## clean amorphous Al$_{2}$O$_{3}$ surface, one impact of a neutral 15 eV Ar atom, incident normally, aim point 0.1 Å from the uppermost atom, O, path passing top-level O at 0.10 Å and Al 0.5 Å below the top at 1.49 Å, slab at 0 K, depth is distance below the host's highest atom, negative above it
r²SCAN molecular dynamics results
remark: the total energy wasn't well conserved; one trajectory, not a mean; a learned potential made the glass
E$_{kin}$ of the slab at 348.9 fs: 4.23 eV

## diffusion of the pair of substitutional Cl and a vacancy on Ti sites in bulk C54 TiSi2
RPBE results
remark: not checked against measurements; the defect's lowest form includes an antisite, and might come apart; a path might leave an antisite behind
migration energy: 3.44 eV

## vitreous WO$_{3}$, one He atom, at the minimum-energy site of one simulation cell, centre 3.6 Å from the closest atom of the guest-free glass, closest contact He···O = 3.58 Å
r²SCAN+rVV10 results
remark: not checked against measurements; a learned potential made the glass; bonds of the glass change; its cells are open ones, with large voids; counted from a lower form of the glass
dissolution energy (referenced to the free gas, negative if favorable): -0.01 eV
ΔZPE of dissolution: 0.01 eV

## hafnium oxide (Pca2$_{1}$), defect pair of a Ti dopant on a Hf site and interstitial O (Ti$_\text{Hf}$–O$_\text{i}$), charge +1, spin 1/2, about C1 symmetry, nucleus: O with 1 Ti at 1.99 Å and 2 Hf at 2.09 to 2.12 Å, 3.34 Å from the atom with the most spin
DFT-HSE06 results
remark: this charge is never the stable one; the electron may be partly the host's own
l = 1 component of the spin population in the atom's PAW sphere: 0.017 electrons

## gas-phase protolysis Ti(NH2)CpCl2 + NH3 → Ti(NH2)2CpCl + HCl
PW6B95-D3(BJ)//ωB97X-D3(BJ) results
remark: the same calculation in ωB97M-V missed its lab check on activation energies
ΔH$_{TS}$ (298 K, singlet, step 2 of 2, vs. separated reactants): 67.4 kJ mol⁻¹

## boron nitride (F-43m), defect pair of H at an interstitial site and H at an interstitial site (H$_\text{i}$–H$_\text{i}$), charge +1, spin 1/2, about C3v symmetry, nucleus: N with 4 B at 1.51 to 1.57 Å, 3.07 Å from the atom with the most spin, mean of 3 alike
DD-PBE0 on HSE06 geometries results
remark: this charge is never the stable one
¹⁴N isotropic hyperfine coupling constant: 6.72 MHz
dipolar hyperfine coupling T of ¹⁴N (A∥ = A$_{iso}$ + 2T): 0.84 MHz
site spin magnetisation (Voronoi-cell integration): 0.013 electrons

## fluorinated wz-ZnO(0001), 5.6 bridging F/nm², etch step *ZnF + *O + HF(g) + HF(g) → *ZnF-F + *O-H + HF(g), where F is shared with Zn and Zn (HF splitting its H-F bond over ZnF and O, with a second HF as the proton's relay), O–Zn = 1.95/2.01/2.04/2.05 Å for one O of the site before the step, 1.08 nm² supercell
r²SCAN+rVV10 results
remark: the polar slab has an unscreened field
bond length d_Zn–F in the product for the bond formed in the reaction: 2.11 angstrom
bond length d_O–H in the product for the bond formed in the reaction: 0.97 angstrom

## trimethylsilylated amorphous SiO$_{2}$ (2.1 OSiMe3 and 2.1 OH per nm²), one impact of a neutral 50 eV Ar atom, normal impact, in-plane distance from the aim point 1.65 Å for H (height 1.5 Å) and 0.92 Å for O (depth 1.2 Å), sample at 0 K, depths referenced to the topmost host atom, negative outward
r²SCAN molecular dynamics results
remark: the total energy wasn't well conserved; one trajectory, not a mean; a learned potential made the glass
ΔE$_{pot}$(t = 0.8 fs): -0.02 eV
ΔE$_{pot}$(t = 5 fs): 0.03 eV
ΔE$_{pot}$(t = 9.2 fs): 0.29 eV
ΔE$_{pot}$(t = 13.4 fs): 0.98 eV
ΔE$_{pot}$(t = 17.6 fs): 1.61 eV
ΔE$_{pot}$(t = 21.9 fs): 2.52 eV

## the reaction HI* + Cl* → HCl* + I* on Ir(111) precovered with 7.8 Cl per nm², 1.03 nm² cell
RPBE//rev-vdW-DF2 results
remark: not checked against measurements; the layer rearranges into a higher form than its reference, and a lower one may exist; the search may have missed a lower arrangement of the layer
ΔE$_{r}$ (each adsorbed species calculated separately): -1.28 eV

## molybdenum (Im-3m), W_Mo + C_i defect complex, cell with 108 lattice sites, defect–defect distance 2.18 Å, 4 bridging host atoms, C 5-fold coordinated to Mo
DFT-r2SCAN results
nearest C–Mo separation: 1.95 angstrom

## ZnTe (space group F-43m) doped with 5.6×10²⁰ cm⁻³ Na occupying 3.12% of the Zn sublattice, periodically repeated neutral impurity, at the pure host's r2SCAN+rVV10 lattice constants, SOC not included
TASK on r²SCAN geometries results
remark: not checked against measurements
energy separation of the L valley from the lowest conduction band minimum in the undoped crystal: 0.259 eV
doping shift ΔE$_{L}$ − ΔE$_{c}$ of the CB valley at L relative to the band edge: 0.016 eV

## thermal atomic layer deposition of MoSi2 on the Si-terminated (10-11) surface of hexagonal MoSi2 using sequential Mo(CO)6, SiCl4 and H2 pulses, doses: 10 Pa for 2 s then 100 Pa for 10 s then 100 Pa for 10 s, with 5 s purges
a mean-field microkinetic model on rev-vdW-DF2 (worse than guessing on published processes) results
remark: this model missed its lab check; the model has no sink for the precursor's carbon, so any that stays limits growth; no growth of MoSi2; that may be false, as this functional puts deposition too far uphill
net Mo GPC at 100 °C: 0.00 atoms/nm²
net Si GPC at 100 °C: 0.00 atoms/nm²
net Mo GPC at 200 °C: 0.00 atoms/nm²
net Si GPC at 200 °C: 0.00 atoms/nm²
net Mo GPC at 300 °C: 0.00 atoms/nm²
net Si GPC at 300 °C: 0.00 atoms/nm²

## zirconium disilicide (Cmcm), O bound to the Si vacancy, energetically preferred site on the Si sublattice
PBEsol on rescaled r²SCAN geometries results
remark: not checked against measurements
log10 of the vacancy concentration per host atom required to trap 50% of the O at 100 °C: -17.8
log10 of the vacancy concentration per host atom required to trap 50% of the O at 400 °C: -10.1
log10 of the vacancy concentration per host atom required to trap 50% of the O at 800 °C: -6.6

## monoclinic ZrO2 (P21/c), La on Zr's site next to La on Zr's site, charge -1, spin 1/2, about C1 symmetry, nucleus: Zr with 7 O at 2.07 to 2.20 Å, 2.18 Å from the atom with the most spin
PBEsol on HSE06 geometries results
remark: this charge is never the stable one; the isotropic part is numerically unsure by about 3 MHz; the isotropic part lacks core polarization
⁹¹Zr Fermi contact term A$_{iso}$: 9.17 MHz

## elementary step SiH$_{2}$Cl$_{2}$(ads) → SiH$_{2}$Cl(ads) + Cl(ads) on CO-precovered (5.7 nm⁻²) δ-Ni$_{2}$Si(100) with Ni termination, indexed in the b < a < c setting, slab area 1.05 × 10⁻¹⁴ cm² per cell
RPBE//rev-vdW-DF2 results
remark: the layer rearranges into a higher form than its reference, and a lower one may exist; an adsorbed state may be short-lived; the barrier may be too high, as the path starts above the reactants' lowest state; the saddle has no imaginary mode on a rigid slab; the barrier may be too low, as DFT didn't follow the whole path
barrier height from the adsorbed reactant to the transition state: 1.14 eV

## Hf$_{0.5}$Zr$_{0.5}$O$_{2}$ (polar orthorhombic, No. 29) doped with Sc and V on 9.38% and 9.38% of the cation sites respectively, fully relaxed (zero stress), one Hf$_{13}$Zr$_{13}$Sc$_{3}$V$_{3}$O$_{64}$ SQS realization, single ferroelectric domain, Voigt axes 1 ∥ long lattice vector and 3 ∥ P counted from fluorite
r²SCAN+rVV10 results
remark: not checked against measurements
piezoelectric tensor element e31: -1.68 C m⁻²
piezoelectric tensor element e32: -1.08 C m⁻²
piezoelectric tensor element e15: -0.65 C m⁻²
piezoelectric tensor element e24: 0.34 C m⁻²

## TaN (P-62m), La on Ta's site, the lowest of the inequivalent sites
DFT-r2SCAN results
La Bader charge: 1.24 e
local magnetic moment on La: 0 Bohr magnetons
relaxation volume ΔV$_{rel}$: 8.6 Å^3
nearest La–N separation: 2.28 angstrom

## a-Ga-Zn-O (cation ratio Ga:Zn = 2:1), Zn atom (bonded to 4 O; 3.67 Å from the defect) at an O vacancy holding one H (charge -1; as H on metal; the missing O was bonded to 3 Ga; nearest metals Ga at 1.2 Å, Ga at 1.8 Å, Ga at 2.8 Å, Ga at 2.9 Å and Zn at 3.5 Å)
DFT-r2SCAN results
remark: such values missed their lab check; a learned potential made the glass; metals trap two of the electrons
⁶⁷Zn NMR quadrupolar coupling parameter C_Q: 32.0 MHz
quadrupolar asymmetry parameter η$_{Q}$: 0.82

## a-In-Ga-O (cation ratio In:Ga = 1:2), O atom (bonded to 2 In and 2 Ga; 3.88 Å from the defect) at interstitial H (charge -1; as a hydroxyl; nearest metals Ga at 2.5 Å, In at 2.7 Å, Ga at 3.1 Å, In at 3.2 Å and Ga at 3.2 Å)
DFT-r2SCAN results
remark: not checked against measurements; a learned potential made the glass; the structure isn't a minimum in HSE06; metals trap two of the electrons, and in HSE06 such forms are almost never as stable as charge +1; includes a lasting rearrangement of the glass; without the cell's charged background, about 0.2 eV higher per unit of positive charge; with the core hole its sign may differ
O 1s binding energy shift in the initial-state approximation, relative to the O mean in the pristine film: -0.46 eV
O 1s binding energy shift in the initial-state approximation, relative to the same atom without the defect: -0.61 eV

## Al–O scission reaction between HBr and a water-solvated aluminum silicate cluster (Al(OH)$_{2}$(H$_{2}$O)-OSi(OH)$_{3}$), route starting with metal binding of the new group, in 1 M pre-associated etchant with 3 extra explicit solvent waters
PBE0-D3(BJ)/SMD//B3LYP-D4 results
remark: this method missed its lab check; the change with temperature is unreliable; the metal has fewer neighbors than in many solids, so may react far more easily than its film; the metal may hold too few waters; ωB97M-V's barriers on metals are below measured ones; forms with a further bridge, which can be much lower, were left out
lg(k/s⁻¹) per bond from Eyring theory at 80 °C and c(preassociated etchant) = 1 mol/L: 4.5

## MgO (Fm-3m), Au on Mg's site, net spin 1 μB at charge +2 and 2 μB at charge +1
DFT-HSE06 results
remark: the spin is unsure; such barriers missed their lab check, and real ones can be far lower
classical thermal barrier for electron capture from the 1D configuration-coordinate model, starting charge state +2: 1.83 eV
nonradiative electron capture barrier in the Marcus approximation, charge state +2 before capture: 2.22 eV
hole capture barrier E$_{b}$ (classical, CCD, initial charge state q = +1): 0.00 eV
Marcus-theory energy barrier to hole capture, initial charge +1: 0.00 eV

## gallium nitride, defect pair of a Sn dopant on a Ga site and H at an interstitial site (Sn$_\text{Ga}$–H$_\text{i}$), total spin moment of 1 μB in the +1 charge state and 0 μB in the 0 charge state, with a metastable structure in the 0 charge state
HISS results
remark: one charge is never the lowest (negative U); this method missed its lab check
charge-state transition level (+/0) referenced to the VBM: 2.54 eV
charge-state transition level (+/0) under the CBM: 1.52 eV

## a-Ga-Zn-O (cation ratio Ga:Zn = 5:1), O atom (neighbours Ga at 1.87 Å (which has 4 O), Ga at 1.95 Å (5 O), Ga at 2.02 Å (5 O)), quenched structure 8, no defects, broadening of 1 eV, energy axis shifted so the ZnO peak matches experiment
r²SCAN with half a core hole results
remark: not checked against measurements; a learned potential made the glass
oxygen K-edge photoabsorption cross section at peak 1 of 3: 1.26 Mb
O K-edge XANES peak height (absolute cross section, 2nd of 3 peaks): 0.71 Mb
σ$_{peak}$ (O K-edge XAS, peak 3 of 3): 0.56 Mb

## amorphous In-Ga-Zn oxide (In:Ga:Zn = 2:1:3), Ga atom (neighbours O at 1.81, 1.88, 2.14 and 2.14 Å; H at 1.65 Å; nearest metal Zn at 2.94 Å; 1.65 Å from the defect) at an O vacancy holding one H (charge +1; as H on metal; the missing O was bonded to 2 In, 1 Ga and 1 Zn; nearest metals Ga at 1.7 Å, In at 2.2 Å, In at 2.5 Å, Zn at 2.5 Å and Ga at 3.2 Å)
DFT-r2SCAN results
remark: such values missed their lab check; a learned potential made the glass
C_Q(⁷¹Ga): -27.6 MHz
quadrupolar asymmetry parameter η$_{Q}$: 0.64

## reaction AlCpCl* → AlCl* + (Cp)* on Al-terminated D023-ZrAl3(110)
RPBE//rev-vdW-DF2 results
barrier height from the adsorbed reactant to the transition state: 0.32 eV

## the gas-phase protolysis SiF3CH3 + HF → SiF4 + CH4
ωB97X-D3(BJ) results
length of the reacting Si–C bond in the first reactant: 1.83 angstrom
Mayer bond order of the reacting Si-C bond in the first reactant: 1.18
Si partial charge in the first reactant (Hirshfeld scheme): 0.59 e
H–F bond length (reacting bond, second reactant): 0.93 angstrom
Mayer bond index for the H-F bond that reacts in the second reactant: 0.97

## O_i near the a-Al$_{2}$O$_{3}$/a-In$_{3}$GaZn$_{2}$O$_{8}$ interface, 5.6 Å from interface 1 in a-Al$_{2}$O$_{3}$, coordinated by 1 Al and 1 O in the 0 charge state and by 3 Al in the -2 charge state
DFT-HSE06 results
remark: one site in one model; a metastable level; the defect moves or rebonds away from this site; its depth differs with its charge; this method missed its lab check; includes rebonding
mass-weighted atomic displacement on charge capture or emission, ΔQ (0/-1): 19.9 amu^½ Å

## Ti(CH$_{3}$)Cl$_{3}$ + AlI$_{3}$ → Ti(CH$_{3}$)Cl$_{2}$I + AlClI$_{2}$ (gas-phase ligand exchange)
collision-limit rate theory on PBE0-D3(BJ)//ωB97X-D3(BJ) results
remark: not checked against measurements; no saddle was found, and the real rate may be far lower
log10 of an upper limit on the rate constant (cm³ molecule⁻¹ s⁻¹) at 100 °C in the high-pressure limit: -9.9
log10 of an upper limit on the rate constant (cm³ molecule⁻¹ s⁻¹) at 200 °C in the high-pressure limit: -9.8
log10 of an upper limit on the rate constant (cm³ molecule⁻¹ s⁻¹) at 300 °C in the high-pressure limit: -9.7
log10 of an upper limit on the rate constant (cm³ molecule⁻¹ s⁻¹) at 400 °C in the high-pressure limit: -9.7

## 4H-silicon carbide, defect pair of a Ga dopant on a Si site and interstitial C (Ga$_\text{Si}$–C$_\text{i}$), 4H polytype, charge +1, on the Si site with 4 C at 1.89 to 1.90 Å and the C site with 4 Si at 1.89 Å, atom: C with 1 C at 1.25 Å, 1 Si at 1.80 Å and 1 Ga at 2.07 Å, part of the defect
r²SCAN ΔSCF results
remark: such values missed their lab check
initial-state C 1s binding-energy shift with respect to the C site average in the pristine crystal: 2.44 eV

## insertion reaction SiH$_{3}$N(CH$_{3}$)$_{2}$ + GeH$_{2}$ → CH$_{3}$N(CH$_{3}$)SiH$_{2}$GeH$_{3}$ in the gas phase
transition-state theory with Eckart tunneling on PBE0-D3(BJ)//ωB97X-D3(BJ) results
remark: the same calculation in ωB97M-V missed its lab check on rates; part of the path wasn't followed, so the barrier may be higher; overstated, as the saddle lies below the reactants; may be far slower at low pressure
log10 of the bimolecular rate constant in cm³/(molecule·s) at 100 °C (high-pressure limit): -9.4
log10 of the bimolecular rate constant in cm³/(molecule·s) at 200 °C (high-pressure limit): -9.4
log10 of the bimolecular rate constant in cm³/(molecule·s) at 300 °C (high-pressure limit): -9.4
log10 of the bimolecular rate constant in cm³/(molecule·s) at 400 °C (high-pressure limit): -9.5

## zero-bias junction of FE Hf$_{0.5}$Zr$_{0.5}$O$_{2}$(001) (Pca2_1) with Ti-terminated TiN(111) on both sides, 8 cation planes thick, ordered alloy, rock-salt TiN strained to fit the film, abrupt single-domain model, polarization counted from cubic fluorite, with 1/2 O removed and 1/2 N added for each outermost cation at its top interface, polarized away from the top interface
r²SCAN+rVV10 results
remark: not checked against measurements; the film became distorted at an interface
zero-field P$_{z}$ of the mid-film structure (cubic fluorite reference): 47.8 μC cm⁻²
dielectric displacement at the film centre: 45.9 μC cm⁻²
out-of-plane strain ε$_{33}$ at the film's midplane (reference: bulk at the same in-plane lattice): 0.3 %
mean out-of-plane polar shift between the cation and anion sublattices in the bulk: 0.29 angstrom

## aqueous H$_{2}$O$_{2}$ oxidation of the Ge–H bond in the SiGe model cluster Ge(SiH$_{3}$)$_{2}$(OH)–H, explicit solvation by 3 extra waters, 1 molar etchant, oxidation in more than one elementary step
ωB97M-V/C-PCM//B3LYP-D4 results
remark: this method missed its lab check; probably too high, as this functional overestimates saddles with a long O-O bond
Gibbs energy at 25 °C of the 2nd TS (forming bond H–O, breaking bonds Ge–H and O–O) minus that of the separated reactants: 155.0 kJ mol⁻¹